Simulation summary

Hf3Sn in Pm-3m was studied in r2SCAN, where its bulk modulus K equals 118 GPa.

CoNi₃Si₂ in P2₁/m, #11 was studied in r2SCAN, where its bulk modulus K equals 224 GPa.

Within r2SCAN, Ba₄Mn₆BiSbAs₆ in P4mm, #99 is found to have a bulk modulus K of 46 GPa.

YSbO₃ in Pnma, #62 was studied in r2SCAN, where its bulk modulus K equals 111 GPa.

ZnInMoO₄ in Imma, #74 was studied in r2SCAN+U, where its bulk modulus K equals 169 GPa.

Within r2SCAN, NbCoB in Pnma, #62 is found to have a bulk modulus K of 272 GPa.

Within r2SCAN, TaV₃Ru₄ in Im-3m, #229 is found to have a bulk modulus K of 247 GPa.

Within r2SCAN, modified-fluorite ruthenium(IV) oxide is found to have a bulk modulus K of 267 GPa. Experimentally, it has a bulk modulus of 399 GPa (cubic Pa-3).

Within r2SCAN, rhombohedral AsI3 in R-3 is found to have a bulk modulus K of 5 GPa.

CuMgO₂ in C2/m, #12 was studied in r2SCAN, where its bulk modulus K equals 154 GPa.

MgB₂C₃ in C2/c, #15 was studied in r2SCAN, where its bulk modulus K equals 157 GPa.

Within r2SCAN, Ho8Ir24B5 in R-3m is found to have a bulk modulus K of 238 GPa.

TiMnFeAl in F-43m, #216 was studied in r2SCAN, where its bulk modulus K equals 112 GPa.

ScNiGa in Pnma, #62 was studied in r2SCAN, where its bulk modulus K equals 118 GPa.

Within r2SCAN+U, Na3InSnVO6 in C2 is found to have a bulk modulus K of 108 GPa.

YHg₂ in P6/mmm, #191 was studied in r2SCAN, where its bulk modulus K equals 74 GPa.